formula; space group; theory; lowest photon energy hν with α ≥ 10 μm⁻¹ [eV]; R at 589 nm [%]; refractive index at 589 nm; extinction coefficient k at 589 nm; refractive index at 193 nm; extinction coefficient k at 193 nm; measured
potassium metaniobate; P4mm, tetragonal; DFT-HSE06; 4.069; 13.32; 2.150; 0.000; 2.449; 1.225; KNbO3 (Amm2): refractive index 2.2 (single crystal, at 633 nm)
HfGeO4; I41/a; DFT-PBEsol; 4.649; 14.60; 2.237; 0.000; 2.978; 0.785; -